DFT results

* monoclinic HfO$_2$, sulfur–tungsten defect pair (S$_\text{O}$–W$_\text{Hf}$), lowest-energy configuration for each charge state: r²SCAN (remark: the supercell may bias an open shell's anisotropy; not checked against measurements) strain derivative of the defect formation energy, dE_f/dε, for biaxial tension in the (001) plane, q = +1, E$_F$ at the VBM -99 meV/%, strain sensitivity of the charged-state formation energy at the VBM, q = +1, uniaxial tensile stress along [100], signed per unit tensile strain 8 meV/%
* ZrHfO$_4$ [Pc], strontium–tantalum defect pair (Sr$_\text{Hf}$–Ta$_\text{Hf}$), alloy with ordered site occupancies, energetically preferred defect structure taken separately for each charge: HSE (remark: the supercell may bias an open shell's anisotropy; not checked against measurements) strain derivative of the defect formation energy, dE_f/dε, for biaxial tension in the (001) plane, q = -2, E$_F$ at the VBM -215 meV/%, strain sensitivity of the charged-state formation energy at the VBM, q = -2, uniaxial tensile stress along [100], signed per unit tensile strain -15 meV/%